DFT results

Compound, Symmetry, Case, Theory, Remark, Result
wurtzite aluminum nitride, -, "iron atom occupying an aluminum lattice site (Fe_{Al}), charge 0, spin 5/2, about C3v symmetry, nucleus: N with 4 Al at 1.89 to 1.90 Å, 3.07 Å from the atom with the most spin", HSE06 hybrid DFT, -, ¹⁴N Fermi contact hyperfine constant 0.08 MHz; ¹⁴N anisotropic hyperfine constant b (A∥ = a + 2b) 0.24 MHz; CQ(¹⁴N) 0.03 MHz; integrated spin magnetization in the atom's Voronoi volume 0.008 electrons; atomic p spin population ρp (PAW sphere) 0.005 electrons
β-silicon nitride, -, "pair made of a hafnium atom occupying a silicon lattice site and a nitrogen-site vacancy (Hf_{Si}–V_{N}), charge 0, spin 1/2, on the N site with 3 Si at a mean 1.73 Å, about Cs symmetry, nucleus: N with 3 Si at 1.75 to 1.79 Å and 1 Hf at 2.74 Å, 2.74 Å from the atom with the most spin", HSE06 hybrid DFT, -, ¹⁴N Fermi contact hyperfine constant 33.6 MHz; ¹⁴N anisotropic hyperfine constant b (A∥ = a + 2b) 3.05 MHz; CQ(¹⁴N) -1.88 MHz; asymmetry of the EFG tensor 0.11; integrated spin magnetization in the atom's Voronoi volume 0.072 electrons; net s-electron spin within the atom's projector augmented-wave sphere 0.011 electrons
h-boron nitride, P63/mmc, "pair made of a magnesium atom occupying a boron lattice site and an interstitial hydrogen atom (Mg_{B}–H_{i}), at the measured lattice, charge -1, spin 1/2, about Cs symmetry, nucleus: N with 1 H at 1.02 Å, 2 B at 1.44 Å and 1 Mg at 2.17 Å, 3.69 Å from the atom with the most spin", DD-PBE0 on HSE06 geometries, this charge is never the stable one, ¹⁴N Fermi contact hyperfine constant 8.45 MHz; ¹⁴N anisotropic hyperfine constant b (A∥ = a + 2b) 1.51 MHz; CQ(¹⁴N) -1.58 MHz; integrated spin magnetization in the atom's Voronoi volume 0.028 electrons
α-gallium(III) nitride, -, "pair made of a lithium atom occupying a gallium lattice site and a phosphorus atom occupying a nitrogen lattice site (Li_{Ga}–P_{N}), charge -1, spin 1/2, about C3v symmetry, nucleus: N with 3 Ga at 1.89 to 1.90 Å and 1 Li at 1.96 Å, 3.1 Å from the atom with the most spin, mean of 3 alike", DD-PBE0 on HSE06 geometries, -, ¹⁴N Fermi contact hyperfine constant 11.5 MHz; ¹⁴N anisotropic hyperfine constant b (A∥ = a + 2b) 4.51 MHz; CQ(¹⁴N) -1.81 MHz; integrated spin magnetization in the atom's Voronoi volume 0.088 electrons